Computed values

formula  space group  functional  colour CIELAB (L*)  colour CIELAB (a*)  colour CIELAB (b*)  colour CIELAB (C*)
DyCuSn  P63mc  DFT (r2SCAN)  80  -1  8  8
La4IrIn3  P4/mmm  DFT (r2SCAN)  80  -2  4  4
TiPt  Pnma  DFT (r2SCAN)  77  0.00  -1  1
SrYPt10  Pmmm  DFT (r2SCAN)  84  0.00  5  5
YSnS  P4/nmm  DFT (r2SCAN)  69  13  8  15
TiWSi  Pnma  DFT (r2SCAN)  79  -2  4  4
MgHfRuIr  F-43m  DFT (r2SCAN)  74  8  12  15
Li8Pr7Ge10  Cmmm  DFT (r2SCAN)  74  0.00  1  1
Sc3IrCu2  P-3m1  DFT (r2SCAN)  71  -1  11  11
simple hexagonal graphite (C)  -  r²SCAN+rVV10  55  1  1  1
Sr4As  Pm-3m  r²SCAN+rVV10  66  -5  -4  7
Rh6Sn4B  P63/mmc  DFT (r2SCAN)  82  -3  8  9